Relaxed structures from a DFT study of an extra S atom in amorphous Ti35Si22N43

They can include metastable forms, forms that only their symmetry keeps from distorting, and reference structures, such as a clean host or a free molecule. Many lattices were held, and may come from another functional. Learned potentials proposed many of the starting structures, and made any amorphous part.

A cell of the glass with one added S atom (50 N, 1 S, 26 Si and 40 Ti atoms), relaxed in r2SCAN:
117
Lattice="10.9218 0.0246 -0.2011 0.0218 11.1882 -0.069 -0.2009 -0.0712 10.9122" pbc="T T T"
Ti 9.324 5.035 -0.078
Ti 9.924 9.016 0
Si 8.138 0.573 0.097
N 9.442 7.143 0.092
Ti 10.358 2.143 0.225
N 0.996 9.609 0.335
N 4.651 1.035 0.425
Ti 6.992 9.521 0.352
N 6.588 7.499 0.491
Ti 4.296 10.108 0.668
Ti 3.213 6.187 0.768
Ti 6.079 5.49 0.903
N 3.473 8.289 0.921
Si 1.116 0.01 1.063
N 9.056 3.376 1.075
N 1.267 6.862 1.192
N 6.128 3.359 1.274
Si 1.792 8.478 1.373
N 3.125 3.016 1.548
Ti 6.281 1.13 1.684
Ti 8.222 7.353 1.696
Si 3.649 1.398 1.789
N 10.796 0.6 1.915
Si 1.429 3.146 1.937
N 9.178 9.254 1.874
N 5.866 10.245 1.911
N 2.627 0.028 1.977
Si 0.051 5.874 1.983
Ti 9.013 0.021 2.241
N 4.412 5.729 2.263
Ti 7.767 3.644 2.506
N 7.474 5.607 2.491
N 0.85 4.582 2.743
Ti 4.744 3.759 2.825
N 1.18 9.039 2.931
N 10.223 6.92 3.032
Si 10.421 8.684 3.006
N 7.798 1.421 3.138
N 4.695 1.593 3.164
N 6.937 8.02 3.427
Si 5.935 9.453 3.413
N 1.328 2.3 3.611
Ti 4.284 6.907 3.886
N 4.362 8.909 3.946
Ti 2.766 10.124 3.856
Ti 0.649 0.443 3.992
Si 7.072 6.366 3.984
N 9.526 3.416 4.117
Si 0.326 3.694 4.117
N 6.373 3.539 4.155
Si 8.887 1.838 4.42
Ti 6.204 1.607 4.512
N 3.605 3.973 4.52
N 9.649 8.807 4.569
Ti 3.178 1.921 4.666
N 6.588 10.457 4.747
Si 9.873 7.05 4.782
N 9.993 0.599 4.868
N 5.669 6.029 4.953
N 8.382 6.245 5.139
N 2.891 6.672 5.175
Ti 7.641 8.798 5.247
N 1.277 9.983 5.294
N 3.757 0.126 5.389
N 0.978 4.506 5.474
Si 2.654 4.974 5.551
Ti 5.274 4.166 5.662
N 7.997 1.922 5.922
Ti 4.809 9.642 5.91
Ti 1.817 8.129 5.999
Ti 8.55 4.087 6.05
Ti 10.421 10.034 6.077
N 5.172 2.202 6.23
N 0.177 7.049 6.175
N 5.96 8.136 6.311
S 1.688 2.169 6.529
Ti 2.126 11.125 6.685
Ti 7.568 11.111 6.677
Ti 9.988 1.573 6.813
Si 4.479 0.814 6.93
Ti 7.01 6.466 6.867
Si 0.218 3.945 7.002
Ti 4.318 6.923 6.998
N 6.767 4.458 7.113
N 3.616 4.916 7.06
Si 8.514 8.557 7.454
N 5.759 10.952 7.458
Ti 6.797 2.546 7.578
Si 0.435 6.198 7.674
N 0.232 0.18 7.835
Si 3.244 9.245 7.922
Si 9.211 5.618 8.209
Ti 6.047 9.014 8.274
Si 10.517 8.599 8.481
N 5.757 6.902 8.58
Si 9.424 3.285 8.741
Si 2.197 7.397 8.787
Si 3.277 0.907 8.929
Si 8.51 1.138 8.888
Ti 1.02 2.019 8.913
Ti 2.629 4.607 8.867
Ti 5.716 4.836 8.876
N 5.688 2.705 9.245
Si 8.236 9.98 9.24
Ti 1.193 10.416 9.228
N 2.877 2.628 9.32
Ti 5.681 0.479 9.646
Ti 7.571 6.997 9.689
N 5.142 9.638 10.032
N 7.146 5.021 10.215
Ti 0.177 6.569 10.21
Ti 4.729 7.601 10.245
N 4.168 5.098 10.33
Si 0.519 4.11 10.377
N 0.713 0.818 10.517
Ti 7.249 3.005 10.593
Ti 4.372 3.035 10.688

A cell of the glass with one added S atom (50 N, 1 S, 26 Si and 40 Ti atoms), relaxed in r2SCAN:
117
Lattice="10.9218 0.0246 -0.2011 0.0218 11.1882 -0.069 -0.2009 -0.0712 10.9122" pbc="T T T"
Ti 9.898 9.051 -0.026
Si 8.146 0.557 0.086
Ti 9.245 5.057 0.071
N 9.425 7.153 0.088
Ti 10.283 2.054 0.293
Ti 6.995 9.539 0.332
N 4.641 1.038 0.432
Ti 3.04 6.334 0.356
N 0.931 9.631 0.363
N 6.576 7.523 0.465
Ti 4.307 10.156 0.648
Ti 6.114 5.483 0.831
N 3.415 8.401 0.785
Si 1.103 0.007 1.124
N 9.058 3.326 1.116
N 1.206 6.917 1.218
N 6.146 3.349 1.271
Si 1.772 8.511 1.383
N 3.15 3.012 1.575
Ti 6.305 1.134 1.666
Ti 8.215 7.434 1.662
Si 3.642 1.385 1.818
N 9.235 9.277 1.899
N 5.928 10.266 1.88
N 2.629 0.017 2
N 10.794 0.66 1.953
Si 1.493 3.199 2.035
Si 0.094 5.875 2.071
Ti 9.021 0.036 2.229
N 7.57 5.608 2.388
S 4.255 5.962 2.411
Ti 7.723 3.621 2.488
Ti 4.822 3.627 2.884
N 0.908 4.611 2.914
N 10.23 6.949 3.042
Si 10.447 8.7 3.035
N 1.201 9.082 2.962
N 7.824 1.439 3.144
N 4.693 1.564 3.184
Si 6.009 9.503 3.386
N 6.959 8.026 3.451
N 1.363 2.247 3.593
Si 7.206 6.34 3.912
N 4.418 9.1 3.913
Ti 2.772 10.131 3.886
Ti 0.625 0.41 4.07
N 6.448 3.447 4.13
N 9.686 3.381 4.34
Si 0.464 3.616 4.26
Si 8.877 1.852 4.449
Ti 6.177 1.454 4.559
N 3.773 3.976 4.59
Ti 4.576 7.282 4.614
N 9.699 8.803 4.625
N 6.64 10.494 4.747
Ti 3.052 2.063 4.776
Si 9.932 7.039 4.781
N 9.954 0.572 4.889
N 5.922 5.895 4.919
N 8.457 6.237 5.133
Ti 7.693 8.8 5.251
N 1.267 10.025 5.332
N 3.709 0.265 5.384
N 2.979 6.647 5.455
Ti 5.463 4.117 5.624
N 1.414 3.987 5.672
Si 2.876 4.929 5.707
N 8.014 1.924 5.95
Ti 4.779 9.782 5.909
N 0.282 6.824 6.055
Ti 1.806 8.18 6.101
Ti 10.422 10.102 6.116
Ti 8.667 4.155 6.157
N 5.74 8.075 6.239
N 5.267 2.213 6.275
Ti 2.073 0.074 6.695
Ti 7.625 11.107 6.726
Ti 10.016 1.631 6.791
Ti 6.955 6.483 6.778
Si 4.458 0.9 6.969
N 6.853 4.461 7.12
Si 0.511 3.723 7.187
N 3.793 4.926 7.245
Ti 4.135 7.013 7.317
N 5.766 10.996 7.445
Si 8.514 8.537 7.464
Ti 6.864 2.554 7.594
Si 0.369 6.048 7.581
N 0.326 0.302 7.773
Si 3.224 9.42 7.958
Si 9.178 5.66 8.242
Ti 6.035 9.045 8.187
Si 10.612 8.571 8.394
N 5.751 6.926 8.575
Si 9.409 3.333 8.749
Ti 5.696 4.83 8.8
Si 2.086 7.602 8.821
Si 3.253 0.872 8.932
Si 8.573 1.152 8.905
Ti 2.718 4.415 8.912
Ti 0.972 1.951 9.02
N 5.695 2.7 9.23
Si 8.215 10 9.192
Ti 1.187 10.411 9.258
N 2.846 2.546 9.406
Ti 5.7 0.481 9.613
Ti 7.516 6.993 9.681
N 5.17 9.694 9.993
N 7.145 5.022 10.171
Ti 0.076 6.552 10.181
Ti 4.733 7.725 10.208
N 4.237 5.035 10.315
N 1.55 5.126 10.28
N 0.718 0.805 10.581
Ti 7.265 2.99 10.562
Si 0.359 3.969 10.638
Ti 4.431 3.007 10.745

A cell of the glass after its guest was taken out (50 N, 26 Si and 40 Ti atoms), relaxed in r2SCAN:
116
Lattice="10.9218 0.0246 -0.2011 0.0218 11.1882 -0.069 -0.2009 -0.0712 10.9122" pbc="T T T"
Ti 9.902 9.062 -0.002
Si 8.166 0.544 0.069
Ti 9.227 5.055 0.143
N 9.436 7.154 0.123
Ti 10.329 2.059 0.338
Ti 3.007 6.322 0.282
Ti 6.976 9.546 0.31
N 4.631 1.037 0.423
N 0.959 9.593 0.383
N 6.556 7.511 0.473
Ti 4.293 10.145 0.651
Ti 6.143 5.466 0.772
N 3.448 8.333 0.848
N 9.045 3.295 1.139
Si 1.131 11.165 1.068
N 6.141 3.35 1.248
N 1.251 6.857 1.262
Si 1.794 8.464 1.413
Ti 6.306 1.122 1.643
N 3.138 3.024 1.577
Ti 8.201 7.465 1.649
Si 3.635 1.391 1.805
N 9.259 9.281 1.924
N 5.914 10.261 1.871
N 2.641 0.011 2.003
N 10.811 0.64 1.978
Si 1.465 3.157 2.038
Si 0.095 5.847 2.093
Ti 9.026 0.035 2.233
N 7.564 5.608 2.342
Ti 7.678 3.604 2.465
Ti 4.805 3.603 2.886
N 0.887 4.567 2.934
N 1.218 9.052 2.979
N 7.82 1.449 3.126
N 10.244 6.934 3.058
Si 10.462 8.68 3.051
N 4.698 1.593 3.163
N 6.948 8.03 3.444
Si 5.999 9.51 3.38
N 1.395 2.222 3.617
Si 7.218 6.338 3.874
N 4.41 9.104 3.918
Ti 2.767 10.133 3.889
Ti 0.616 0.411 4.1
N 6.439 3.444 4.117
Si 0.51 3.581 4.301
Si 8.851 1.822 4.453
N 9.769 3.294 4.501
N 3.759 4.091 4.47
Ti 6.167 1.465 4.571
N 9.705 8.786 4.636
Ti 4.648 7.35 4.724
N 6.629 10.505 4.735
Ti 3.065 2.096 4.81
N 5.898 5.892 4.814
Si 9.934 7.026 4.792
N 9.89 0.502 4.867
N 8.454 6.216 5.116
Ti 7.7 8.815 5.235
N 1.263 10.03 5.335
N 3.696 0.284 5.366
N 2.99 6.694 5.447
Ti 5.45 4.15 5.615
N 1.48 3.974 5.688
Si 2.895 4.976 5.674
N 7.967 1.905 5.936
Ti 4.79 9.839 5.91
N 0.282 6.826 6.074
Ti 1.803 8.188 6.106
Ti 10.416 10.116 6.12
N 5.184 2.257 6.243
Ti 8.672 4.185 6.189
N 5.754 8.104 6.252
Ti 2.069 0.079 6.701
Ti 10.05 1.674 6.716
Ti 7.649 11.111 6.714
Ti 6.948 6.486 6.774
Si 4.433 0.927 6.98
N 6.848 4.457 7.085
Si 0.591 3.735 7.221
N 3.812 4.923 7.208
Ti 4.135 7.02 7.331
Si 8.509 8.531 7.445
N 5.781 11.064 7.448
Ti 6.829 2.538 7.577
Si 0.366 6.04 7.596
N 0.324 0.324 7.763
Si 3.227 9.423 7.963
Ti 6.034 9.066 8.176
Si 9.16 5.683 8.25
Si 10.576 8.588 8.427
N 5.758 6.936 8.576
Si 9.402 3.349 8.713
Ti 5.688 4.831 8.789
Si 2.087 7.601 8.841
Si 8.603 1.162 8.875
Ti 2.749 4.399 8.897
Si 3.237 0.871 8.954
Ti 0.945 1.937 9.027
N 5.689 2.709 9.226
Si 8.225 9.99 9.185
Ti 1.191 10.405 9.259
N 2.835 2.542 9.424
Ti 5.683 0.487 9.617
Ti 7.54 7.029 9.671
N 5.147 9.69 9.984
N 7.145 5.02 10.178
N 1.518 5.108 10.223
Ti 0.048 6.557 10.19
Ti 4.744 7.713 10.22
N 4.24 5.062 10.319
Ti 7.282 2.971 10.534
N 0.695 0.772 10.589
Si 0.306 3.976 10.584
Ti 4.425 3.023 10.748

A cell of the glass after its guest was taken out (50 N, 26 Si and 40 Ti atoms), relaxed in r2SCAN:
116
Lattice="10.9218 0.0246 -0.2011 0.0218 11.1882 -0.069 -0.2009 -0.0712 10.9122" pbc="T T T"
Ti 9.327 5.046 -0.05
Ti 9.962 9.02 -0.108
N 9.514 7.162 -0.014
Si 8.106 0.574 0.135
Ti 10.289 2.062 0.286
N 4.65 1.07 0.44
Ti 6.957 9.51 0.377
N 1.033 9.585 0.363
N 6.613 7.508 0.53
Ti 4.281 10.094 0.7
Ti 3.171 6.141 0.785
Ti 6.245 5.515 0.865
N 3.493 8.236 1.007
Si 1.15 11.167 1.045
N 9.073 3.357 1.111
N 6.161 3.384 1.292
N 1.231 6.874 1.263
Si 1.8 8.457 1.433
N 3.143 3.055 1.56
Ti 6.293 1.117 1.714
Ti 8.34 7.373 1.68
Si 3.65 1.422 1.806
N 10.801 0.626 1.927
N 9.294 9.266 1.852
N 5.85 10.266 1.937
N 2.646 0.035 2.015
Si 1.465 3.173 1.991
Si 0.041 5.864 2.044
Ti 9.037 0.016 2.25
Ti 7.79 3.661 2.518
N 7.508 5.634 2.504
Ti 4.831 3.681 2.889
N 0.872 4.591 2.851
N 10.192 6.938 3.038
Si 10.459 8.694 3.049
N 1.215 9.063 2.985
N 7.828 1.449 3.165
N 4.688 1.644 3.187
N 7.041 8.093 3.435
Si 5.982 9.467 3.436
N 1.351 2.24 3.559
Ti 2.804 10.157 3.901
Ti 0.646 0.402 4.05
Si 7.076 6.435 3.962
Ti 4.169 6.968 3.97
N 4.402 8.931 3.978
N 9.616 3.44 4.235
N 6.427 3.539 4.166
Si 0.415 3.604 4.189
Si 8.895 1.878 4.455
N 3.716 4.105 4.457
Ti 6.205 1.601 4.557
Ti 3.077 2.062 4.742
N 9.729 8.786 4.651
N 5.637 6.082 4.838
Si 9.87 7.011 4.784
N 6.615 10.485 4.777
N 10.001 0.634 4.897
N 8.343 6.301 5.167
N 2.863 6.679 5.312
Ti 7.687 8.812 5.321
N 1.302 10.043 5.329
N 3.757 0.221 5.366
N 1.38 3.941 5.595
Si 2.786 4.954 5.636
Ti 5.368 4.239 5.669
Ti 4.861 9.726 5.905
N 8.012 1.962 5.963
N 0.234 6.692 6.022
Ti 1.693 8.168 6.121
Ti 10.457 10.101 6.115
N 5.179 2.289 6.244
Ti 8.638 4.131 6.165
N 5.962 8.179 6.337
Ti 2.072 0.119 6.703
Ti 7.578 11.142 6.738
Si 4.447 0.907 6.91
Ti 9.951 1.566 6.858
Ti 7.048 6.526 6.925
Ti 4.302 7.004 7.041
Si 0.498 3.596 7.101
N 6.816 4.508 7.106
N 3.76 4.95 7.127
Si 0.337 5.921 7.55
N 5.743 11.04 7.465
Ti 6.776 2.584 7.592
Si 8.619 8.566 7.572
N 0.311 0.247 7.782
Si 3.266 9.381 7.892
Si 9.173 5.644 8.264
Ti 6.015 9.066 8.299
Si -0.076 8.423 8.431
N 5.769 6.951 8.589
Ti 2.421 4.494 8.745
Si 2.205 7.484 8.693
Si 9.415 3.308 8.753
Si 3.269 0.982 8.895
Si 8.463 1.179 8.937
Ti 5.662 4.876 8.895
Ti 0.973 1.942 9.007
N 5.65 2.771 9.262
Si 8.147 10.031 9.266
Ti 1.229 10.375 9.255
N 2.828 2.643 9.365
Ti 5.659 0.517 9.661
Ti 7.551 7.02 9.715
N 5.107 9.632 10.056
N 7.18 5.026 10.203
Ti 0.276 6.46 10.166
Ti 4.726 7.542 10.292
Si 0.434 3.926 10.539
N 1.761 5.028 10.51
N 4.387 5.285 10.482
N 0.73 0.751 10.555
Ti 7.255 3.003 10.589
Ti 4.388 3.124 10.764

A cell of the glass with one added S atom (50 N, 1 S, 26 Si and 40 Ti atoms), relaxed in r2SCAN:
117
Lattice="11.4651 0.0231 -0.1139 0.0274 11.0748 -0.0716 -0.1102 -0.068 10.8842" pbc="T T T"
Ti 4.028 6.802 -0.069
N 7.277 4.986 0.028
Ti 0.203 2.008 0.058
Si 6.611 6.634 0.147
N 7.181 9.89 0.12
Si 7.495 2.264 0.161
N 4.037 3.2 0.153
N 2.666 10.806 0.241
Ti 1.745 9.092 0.313
N 4.89 0.411 0.617
Ti 10.613 8.384 0.567
Ti 2.576 4.343 0.767
Ti 2.972 1.596 0.882
Ti 5.579 4.284 0.92
Si 6.553 0.207 0.983
N 3.677 8.419 0.984
Ti 8.111 8.404 1.195
Si 9.504 2.275 1.293
Ti 8.763 5.185 1.363
N 9.642 9.909 1.467
N 1.411 2.773 1.583
N 3.91 5.708 1.773
N 9.511 7.004 1.842
Ti 3.793 10.311 1.911
Ti 11.445 4.101 2.046
Ti 2.213 7.231 2.142
N 0.627 8.451 2.107
Ti 5.303 7.439 2.204
N 6.434 0.125 2.737
N 3.161 1.052 2.814
N 9.112 1.357 2.817
Si 10.05 10.937 2.794
N 5.352 3.568 2.931
N 0.786 5.796 2.917
N 7.264 8.383 2.973
N 8.155 4.677 3.117
Ti 10.903 7.276 3.222
N 0.239 0.15 3.272
Ti 1.342 1.744 3.338
Si 4.407 4.993 3.283
Ti 4.949 1.611 3.392
N 4.68 9.148 3.414
Si 6.309 9.665 3.471
Ti 9.215 3.104 3.698
Ti 7.917 6.566 3.675
Ti 1.194 9.606 3.736
N 11.15 3.319 3.811
N 5.584 6.172 3.899
N 2.515 7.316 4.131
N 3.064 4.563 4.2
N 9.303 10.321 4.221
Ti 7.729 0.7 4.297
Si 1.828 5.713 4.301
Ti 6.687 4.119 4.383
Si 3.558 8.527 4.637
N 9.462 6.898 4.894
N 7.654 2.545 4.983
N 2.784 10.037 5.002
N 6.731 10.006 5.107
N 0.127 8.76 5.154
Ti 8.391 8.859 5.183
N 4.264 1.454 5.285
N 1.606 2.298 5.378
Ti 4.812 10.546 5.423
Si 0.317 3.465 5.489
Si 5.833 6.904 5.524
Ti 3.436 3.21 5.712
N 0.895 5.176 5.712
N 5.37 3.825 5.847
Si 9.516 0.034 5.948
N 4.654 8.198 5.907
Ti 11.164 7.125 6.128
Ti 2.455 0.638 6.153
Ti 5.95 1.983 6.232
Si 11.402 9.89 6.426
Ti 8.326 6.305 6.542
N 10.681 3.141 6.631
Ti 8.68 2.503 6.767
Si 5.006 5.171 6.812
Ti 7.197 10.361 7.039
N 3.342 4.817 7.174
Si 1.791 5.474 7.227
N 1.089 10.958 7.229
N 8.241 4.468 7.258
N 1.623 7.131 7.32
N 8.169 8.423 7.348
Ti 11.223 1.466 7.615
N 9.979 6.495 7.713
N 11.116 8.764 7.718
Ti 4.138 8.496 7.829
Si 4.751 0.087 8.037
Ti 10.137 4.539 8.078
Si 3.236 2.1 8.21
Si 9.135 0.261 8.29
Si 9.59 8.095 8.328
N 0.811 4.721 8.444
N 5.701 4.974 8.37
Si 7.074 1.466 8.549
N 5.665 9.7 8.511
Si 1.121 8.085 8.617
Si 5.487 6.649 8.897
Si 1.333 3.09 9.149
Ti 7.338 4.006 9.077
N 2.537 8.946 9.142
Ti 2.083 -0.006 9.165
Ti 3.964 4.316 9.277
Ti 7.034 8.566 9.327
Si 9.39 2.338 9.441
N 9.085 8.459 9.947
Si 0.798 5.676 9.991
Ti 5.04 1.768 10.059
N 0.483 7.404 10.101
N 2.529 5.552 10.152
Ti 4.243 9.743 10.265
S -0.06 10.634 10.382
Si 10.467 4.356 10.594
Ti 8.924 10.74 10.631

A cell of the glass with one added S atom (50 N, 1 S, 26 Si and 40 Ti atoms), relaxed in r2SCAN:
117
Lattice="11.4651 0.0231 -0.1139 0.0274 11.0748 -0.0716 -0.1102 -0.068 10.8842" pbc="T T T"
N 7.291 5.035 -0.033
N 1.759 0.287 0.082
N 4.132 3.123 0.082
Si 6.625 6.659 0.144
Si 7.467 2.083 0.166
N 7.155 9.87 0.183
Ti 10.765 8.069 0.47
N 4.69 0.177 0.606
Ti 2.736 4.35 0.707
Ti 3 1.558 0.849
Ti 5.681 4.204 0.86
Si 6.386 0.128 1.026
N 3.697 8.489 0.971
Si 9.597 2.216 1.138
Ti 0.413 10.452 1.076
Ti 8.216 8.487 1.169
Ti 8.799 5.181 1.262
N 9.775 10 1.353
N 1.533 2.866 1.489
N 4.009 5.723 1.683
N 9.503 6.977 1.825
Ti 0.1 4.182 1.928
Ti 2.158 7.578 1.991
N 0.476 8.571 2.144
Ti 3.634 10.154 2.137
Ti 5.276 7.446 2.188
N 3.167 1.032 2.743
N 9.193 1.466 2.745
N 7.132 8.358 2.742
N 6.434 0.144 2.781
N 0.842 5.877 2.794
Si 9.971 10.988 2.802
N 5.336 3.501 2.852
N 8.009 4.612 2.915
N 0.217 0.111 3.14
Ti 1.305 1.807 3.19
Si 4.46 4.969 3.176
Ti 10.929 7.238 3.197
Ti 4.948 1.601 3.372
Ti 9.394 3.276 3.525
Ti 7.773 6.546 3.527
N 4.766 9.146 3.462
Si 6.418 9.667 3.516
N 11.376 3.342 3.626
Ti 1.115 9.535 3.807
N 5.591 6.126 3.857
N 2.485 7.355 4.028
N 3.108 4.575 4.082
N 9.152 10.364 4.119
Si 1.886 5.744 4.179
Ti 6.708 3.837 4.304
Ti 7.799 0.743 4.376
Si 3.539 8.521 4.578
S 9.739 5.799 4.826
N 8.125 2.632 4.907
N 2.774 10.036 4.868
N 11.294 8.654 5.054
N 4.314 1.43 5.219
N 6.803 10.084 5.151
N 7.37 7.38 5.319
N 1.648 2.313 5.372
Si 0.402 3.535 5.37
Ti 4.818 10.521 5.405
Si 5.718 6.883 5.461
Ti 8.65 9.065 5.479
Ti 3.49 3.207 5.566
N 1.062 5.212 5.668
N 5.516 3.683 5.86
N 4.563 8.112 5.872
Ti 2.519 0.634 6.096
Ti 11.245 7.037 6.255
Si 11.188 9.797 6.445
N 10.694 3.206 6.453
Ti 8.721 2.665 6.73
Ti 5.565 1.868 6.815
Si 5.162 5.066 6.766
Ti 8.338 6.39 6.771
N 0.989 10.905 6.875
N 3.477 4.803 7.097
Si 1.948 5.498 7.196
Ti 6.976 10.333 7.176
Si 9.314 0.109 7.296
N 8.308 4.473 7.394
N 1.794 7.167 7.412
Ti -0.055 1.527 7.495
N 8.178 8.476 7.602
Ti 3.964 8.317 7.787
N 10.021 6.494 7.88
N 11.197 8.736 7.854
Si 4.516 10.964 7.913
Ti 10.25 4.543 8.022
Si 3.292 2.007 8.146
N 0.899 4.744 8.379
N 5.813 4.959 8.354
Si 9.649 8.097 8.454
N 5.533 9.631 8.622
Si 7.353 1.36 8.662
Si 1.187 8.052 8.768
Si 5.536 6.632 8.859
Ti 2.016 10.972 8.898
Si 1.408 3.103 8.976
N 2.554 9.023 9.13
Ti 7.394 3.944 9.162
Ti 4.089 4.227 9.209
Si 10.862 11.009 9.183
Si 9.6 2.106 9.253
Ti 7.037 8.562 9.384
Ti 5.044 1.627 10.005
Si 0.905 5.516 10.038
N 2.68 5.484 10.037
N 9.152 8.477 10.065
N 0.547 7.223 10.155
Ti 4.213 9.613 10.206
Si 10.34 4.199 10.46
Ti 8.896 10.713 10.538
Ti 0.243 1.931 10.827
Ti 3.942 6.762 10.771

A cell of the glass with one added S atom (50 N, 1 S, 26 Si and 40 Ti atoms), relaxed in r2SCAN:
117
Lattice="11.0478 -0.1079 -0.0498 -0.1122 11.6351 0.0535 -0.0484 0.055 11.3222" pbc="T T T"
Si 8.034 5.823 0.029
N 3.309 6.128 0.036
N 8.804 0.808 0.232
N 3.946 10.17 0.212
Ti 5.945 3.264 0.481
N 8.122 7.506 0.506
N 4.091 3.646 0.603
Si 6.644 8.498 0.552
Si 10.761 4.85 0.897
N 5.242 1.257 0.967
Ti 3.337 1.929 1.022
N 9.016 4.868 1.139
Si 0.408 7.241 1.242
Si 3.621 5.109 1.383
Ti 9.821 8.929 1.499
Si 1.266 3.434 1.847
Ti 9.603 0.583 1.931
N 2.155 11.042 1.976
N 3.391 8.197 2.085
N 6.132 8.504 2.165
Ti 3.919 10.181 2.229
N 4.91 5.808 2.318
N 6.558 3.412 2.381
Ti 9.156 6.521 2.445
N 10.526 10.508 2.421
N 2.359 4.739 2.528
Si 4.841 7.489 2.668
Ti 5.483 1.677 2.852
N 9.728 2.255 2.949
Ti 1.612 8.666 2.909
N 8.117 11.383 2.888
Ti 8.513 3.836 3.013
N 3.604 1.964 3.114
Si 0.877 11.431 3.084
Si 6.037 4.869 3.237
N 9.02 8.294 3.281
N 5.151 11.278 3.341
Ti 0.783 5.722 3.55
Si 0.408 2.009 3.596
Si 6.785 11.343 3.9
N 9.735 5.548 4.029
Ti 7.077 8.116 3.996
Ti 9.155 10.078 4.034
Ti 2.667 3.45 4.167
N 3.096 9.839 4.255
N 5.102 7.758 4.357
Ti 3.526 0.464 4.471
N 6.903 1.265 4.54
N 1.214 7.414 4.51
Ti 9.09 1.755 4.801
N 7.1 9.935 4.839
N 8.338 3.507 5.013
Ti 7.622 5.349 5.093
Ti 9.706 7.423 5.139
Ti 4.976 9.754 5.07
Si 1.562 10.302 5.06
N 1.146 4.345 5.233
Ti 3.244 7.738 5.171
Si 4.834 4.599 5.368
Ti 10.262 4.464 5.652
N 3.748 5.917 5.801
N 7.719 7.262 5.825
Si 5.853 1.319 5.903
N 9.655 9.437 5.917
N 4.74 11.53 6.039
Ti 0.995 2.46 6.183
Ti 5.628 7.053 6.337
Si 1.144 7.946 6.292
Si 3.914 2.583 6.359
Si 9.694 11.195 6.397
N 10.162 2.59 6.48
N 4.282 8.815 6.601
Ti 7.777 9.081 6.675
Ti 2.206 5.269 6.979
Si 1.032 11.536 6.999
Ti 8.323 3.05 7.111
N 7.017 1.394 7.22
Si 6.382 4.667 7.285
Si 10.871 6.293 7.371
Ti 8.387 6.415 7.726
Ti 10.463 8.965 7.735
Ti 4.573 10.598 7.731
Si 7.615 11.52 7.797
N 6.505 10.193 7.861
Ti 3.346 7.887 8.08
N 5.322 7.197 8.322
S 1.502 3.283 8.409
Ti 5.645 2.387 8.48
N 8.516 8.352 8.477
Si 2.115 10.191 8.607
N 5.393 4.361 8.72
N 2.94 5.993 8.661
Ti 2.807 1.07 8.855
N 4.713 0.569 9.008
Ti 10.359 4.352 9.047
Ti 6.353 8.594 9.121
N 9.049 2.958 9.206
N 8.277 0.188 9.295
Ti 7.405 4.239 9.494
N 8.761 5.807 9.758
Ti 4.778 5.979 9.805
Si 10.834 10.27 10.03
Si 8.303 1.705 10.101
Ti 9.533 7.8 10.116
N 6.713 2.407 10.236
Ti 1.755 6.12 10.159
Si 1.218 8.554 10.214
N 0.244 4.918 10.656
N 2.62 1.088 10.768
N 5.454 7.809 10.806
Si 8.187 10.95 10.829
Ti 5.05 11.59 10.9
N 9.411 9.774 10.996
N 6.484 5.102 11.1
N 6.693 10.151 11.09
Ti 3.599 8.251 11.285
Ti 2.041 10.933 11.3

A cell of the glass after its guest was taken out (50 N, 26 Si and 40 Ti atoms), relaxed in r2SCAN:
116
Lattice="11.0478 -0.1079 -0.0498 -0.1122 11.6351 0.0535 -0.0484 0.055 11.3222" pbc="T T T"
Si 8.048 5.8 0.034
N 3.956 10.168 0.221
N 8.788 0.812 0.258
Ti 5.945 3.243 0.51
N 8.143 7.485 0.493
Si 6.669 8.482 0.539
N 4.096 3.643 0.613
Si 10.815 4.825 0.802
N 5.234 1.254 0.988
Ti 3.327 1.923 1.009
N 9.07 4.854 1.109
Si 0.419 7.188 1.235
Si 3.634 5.119 1.378
Ti 9.873 8.942 1.497
Si 1.313 3.459 1.833
Ti 9.612 0.653 1.96
N 2.128 10.999 1.978
N 3.412 8.192 2.07
N 6.155 8.497 2.147
Ti 3.927 10.187 2.241
N 4.931 5.811 2.312
N 6.581 3.413 2.385
Ti 9.18 6.537 2.417
N 10.479 10.575 2.405
N 2.378 4.767 2.534
Si 4.861 7.493 2.656
Ti 5.458 1.695 2.888
Ti 1.637 8.672 2.864
N 9.817 2.333 2.96
Ti 8.551 3.868 3.001
N 8.294 0.005 3.075
N 3.586 1.972 3.126
Si 0.865 11.433 3.088
Si 6.071 4.88 3.228
N 9.039 8.323 3.264
N 5.16 11.294 3.357
Si 0.463 2.042 3.575
Ti 0.792 5.733 3.58
N 9.732 5.552 4.023
Ti 7.089 8.146 3.978
Si 6.761 11.415 3.997
Ti 9.168 10.118 4.054
Ti 2.699 3.481 4.168
N 3.083 9.849 4.248
N 5.117 7.794 4.338
Ti 3.486 0.472 4.503
N 1.174 7.451 4.499
N 6.791 1.339 4.636
Ti 9.02 1.717 4.73
N 7.096 9.955 4.84
N 8.365 3.5 5.017
Ti 7.661 5.353 5.078
Ti 9.714 7.44 5.119
Ti 3.232 7.77 5.139
Ti 4.961 9.768 5.067
Si 1.549 10.305 5.074
N 1.136 4.338 5.212
Si 4.851 4.566 5.356
Ti 10.257 4.456 5.67
N 3.771 5.922 5.666
N 7.71 7.276 5.798
N 9.66 9.47 5.915
Si 5.745 1.34 5.997
Ti 0.978 2.448 6.086
N 4.691 11.519 6.073
Ti 5.612 7.027 6.28
Si 1.148 7.976 6.299
Si 9.7 11.233 6.422
Si 3.741 2.609 6.489
N 10.189 2.587 6.51
N 4.28 8.791 6.594
Ti 7.785 9.082 6.664
Ti 2.227 5.405 6.82
Si 1.049 11.562 7.041
Ti 8.3 3.014 7.105
N 6.96 1.38 7.274
Si 6.352 4.647 7.268
Si 10.87 6.294 7.354
Ti 8.36 6.415 7.684
Ti 10.439 8.965 7.73
Ti 4.571 10.531 7.744
Si 7.598 11.513 7.816
N 6.511 10.169 7.866
Ti 3.381 7.832 8.075
N 5.339 7.151 8.291
Ti 5.62 2.37 8.522
N 8.501 8.33 8.474
N 2.908 5.874 8.586
Si 2.121 10.117 8.62
N 5.381 4.346 8.72
Ti 2.88 0.939 8.88
N 4.747 0.484 9.057
Ti 10.181 4.488 9.062
Ti 6.362 8.546 9.098
N 9.014 2.965 9.198
N 8.277 0.188 9.311
Ti 7.344 4.225 9.496
N 8.77 5.778 9.758
Ti 4.785 5.961 9.812
Si 10.842 10.235 10.022
Si 8.294 1.706 10.113
Ti 1.757 6.063 10.106
Ti 9.543 7.795 10.118
N 6.701 2.396 10.256
Si 1.201 8.506 10.29
N 0.314 4.771 10.551
N 2.565 1.097 10.755
N 5.479 7.799 10.787
Si 8.204 10.951 10.841
Ti 5.107 11.553 10.943
N 9.419 9.772 10.998
N 6.491 5.096 11.103
N 6.718 10.149 11.118
N 3.267 6.171 11.333
Ti 3.61 8.233 11.252
Ti 2.044 10.91 11.305
